At the r2SCAN meta-GGA level, cubic Ru (Fm-3m) (tensile axis ∥ [211], all other σ_ij = 0) (remark: past the first instability in r2SCAN) shows a separation of the neighboring ruthenium atoms pulled apart most under tensile loading to 7.5% strain of 2.816 Å, a separation of the neighboring ruthenium atoms pulled apart most under tensile loading to 10% strain of 2.865 Å, a separation of the neighboring ruthenium atoms pulled apart most under tensile loading to 12.5% strain of 2.914 Å, a separation of the neighboring ruthenium atoms pulled apart most under tensile loading to 15% strain of 2.964 Å, a separation of the neighboring ruthenium atoms pulled apart most under tensile loading to 17.5% strain of 3.014 Å and a separation of the neighboring ruthenium atoms pulled apart most under tensile loading to 19% strain of 3.043 Å.